Simulation summary

Re4CoIr [Amm2]
functional: DFT-r2SCAN
bulk modulus: 360 GPa

Sc$_2$RbF$_7$ [I4/mmm]
functional: r2SCAN+rVV10
bulk modulus: 67 GPa

ZrHf$_2$N$_2$ [R$\bar{3}$m]
functional: DFT-r2SCAN
bulk modulus: 217 GPa

Cu$_2$LuO$_4$ [I4$_1$/a]
functional: DFT-r2SCAN
bulk modulus: 183 GPa

OsWB$_2$ [Pmc2$_1$]
functional: DFT-r2SCAN
bulk modulus: 360 GPa

Cd$_2$AgRhH$_2$ [P4/mmm]
functional: DFT-r2SCAN
bulk modulus: 109 GPa

Ba$_2$CN$_2$Cl$_2$ [C2/m]
functional: r2SCAN+rVV10
bulk modulus: 41 GPa

HfTaMo2 [Fm-3m]
functional: DFT-PBE
bulk modulus: 194 GPa

SnIn$_5$Ni$_2$ [P$\bar{4}$m2]
functional: DFT-r2SCAN
bulk modulus: 73 GPa

CePt3Cr4O12 [Im-3]
functional: r2SCAN+U
bulk modulus: 228 GPa

InEu$_2$Li [Fm$\bar{3}$m]
functional: DFT-r2SCAN
bulk modulus: 27 GPa

W2FeCoSi2 [Ama2], no spin
functional: DFT-r2SCAN
bulk modulus: 306 GPa

rhombohedral YOF [R$\bar{3}$m]
functional: DFT-PBE
bulk modulus: 129 GPa

CoVB$_2$ [Amm2]
functional: DFT-r2SCAN
bulk modulus: 260 GPa

Mg$_5$Pb$_2$Se$_7$ [C2/m]
functional: r2SCAN+rVV10
bulk modulus: 62 GPa

NiZrHf [P4/mbm]
functional: DFT-PBE
bulk modulus: 125 GPa